First-principles data

* tetragonal Ge2Si4W3 (I4/mmm, #139), biaxial ε_∥ = +1.5%, (001) plane: PET-OMAD-S (machine-learned potential) average volume per atom 14.2 Å³/atom
* monoclinic CdMg5Te6 (C2, #5), +2% [010] uniaxial strain, lateral dimensions fixed: LDA calculated E_g 0.35 eV